DFT results

| Compound | Space group | Case | Method | Remark | E_seg per Sn atom (bulk → relaxed cleavage surface, negative values weaken cohesion) [eV] | Relative change in relaxed work of separation with respect to the pure crystal [%] |
|---|---|---|---|---|---|---|
| Cu | Fm-3m | cleavage through a sheet of Sn on Cu sites in the (111) plane, 2.01 Sn per nm² or 1 per 9 primitive cells of the plane, neutral cell, cut between atomic planes 2.06 Å apart | RPBE on rescaled r2SCAN geometries | the same calculation in r2SCAN missed its lab check | -1.19 | -16.4 |